DFT results

Co2Pd2Ni3 (Imm2) by LDA => net magnetic moment μ 0.88 μB per atom
CrMn2C (Cmcm), (110) surface, 5.1 Å film by PBEsol (remark: doubtful) => net magnetic moment μ 0.73 μB per atom